{"compound": "CuY₄Se₃", "space_group": "I4/mmm", "method": "r²SCAN", "energy of formation [eV per atom]": -1.56}
{"compound": "Sr2Pd2Ga3", "space_group": "C2/m", "method": "r²SCAN", "energy of formation [eV per atom]": -0.64}